DFT results

Calculations on a Ni atom occupying an In lattice site (NiIn) in c-In2O3 (charge 0, spin 1/2, on the In site with 6 O at a mean 2.18 Å, about Ci symmetry, nucleus: Ni with 6 O at 1.96 to 2.18 Å, part of the defect and with the most spin) with PBEsol on HSE06 geometries (remark: transition-metal guests' couplings missed their lab check; the orbital term is left out, and may be large) yield an axial nickel-61 hyperfine coupling constant b (convention A∥ = a + 2b) of -61.9 MHz.
Calculations on Ni on a lattice site (NiSi) in Si-I (charge +1, spin 1/2, about C3v symmetry, nucleus: Ni with 4 Si at 2.28 to 2.29 Å, part of the defect and with the most spin) with HSE06 (remark: transition-metal guests' couplings missed their lab check; sensitive to the k-mesh; rough, as it's sensitive to the k-mesh; the orbital term is left out, and may be large) yield an axial nickel-61 hyperfine coupling constant b (convention A∥ = a + 2b) of -28.7 MHz.
With DD-PBE0 on HSE06 geometries, we obtain for Ni on Ga's site in beta-Ga2O3 (C2/m) (charge -1, spin 1, on the Ga site with 6 O at a mean 2.00 Å, about Cs symmetry, nucleus: Ni with 6 O at 2.01 to 2.14 Å, part of the defect and with the most spin) (remark: transition-metal guests' couplings missed their lab check; the orbital term is left out, and may be large) an axial nickel-61 hyperfine coupling constant b (convention A∥ = a + 2b) of 3.95 MHz.
Calculations on Ni at an interstitial site (Ni_i) in hexagonal GaN (charge +1, spin 1/2, about Cs symmetry, nucleus: Ni with 3 N at 1.92 to 1.98 Å and 6 Ga at 2.31 to 2.46 Å, part of the defect and with the most spin) with r2SCAN on HSE06 geometries (remark: transition-metal guests' couplings missed their lab check; the orbital term is left out, and may be large) yield an axial nickel-61 hyperfine coupling constant b (convention A∥ = a + 2b) of 73.0 MHz.
Calculations on Ni on Si's site in 4H-SiC (P63mc) (4H polytype, charge -1, spin 3/2, on the hexagonal site of Si, about C3v symmetry, nucleus: Ni with 4 C at 1.97 to 1.99 Å, part of the defect and with the most spin) with r2SCAN on HSE06 geometries (remark: transition-metal guests' couplings missed their lab check; the orbital term is left out, and may be large) yield an axial nickel-61 hyperfine coupling constant b (convention A∥ = a + 2b) of 0.35 MHz.
Calculations on a Ni atom occupying a Hf lattice site (NiHf) in monoclinic HfO2 (P21/c) (charge -1, spin 1/2, about C1 symmetry, nucleus: Ni with 6 O at 1.86 to 2.22 Å, part of the defect and with the most spin) with HSE06 (remark: transition-metal guests' couplings missed their lab check; the ground state is unsure; the orbital term is left out, and may be large) yield an axial nickel-61 hyperfine coupling constant b (convention A∥ = a + 2b) of -65.2 MHz.